Calculated properties

With rSCAN, we obtain for the (110) surface of diamond cubic Si [Fd-3m] (7.7 Å film, hydrogen-capped) a VBM depth below vacuum of 4.94 eV.

With DFT (PBE), we obtain for the (1 0 0) surface plane of Cs2Se3 (cesium selenide) [Cmc21, #36] (slab thickness = 4.1 Å) a VBM depth below vacuum of 4.46 eV.

Calculations on an atomically thin sheet of ScSbSeTe2 [R3m, #160] (2-layer) with r2SCAN+D3(BJ) (remark: doubtful) yield a VBM depth below vacuum of 4.45 eV.

Calculations on an atomically thin sheet of PbI2 (lead iodide) [P63mc, #186] (4-layer) with HSE06@PBE yield a VBM depth below vacuum of 6.54 eV.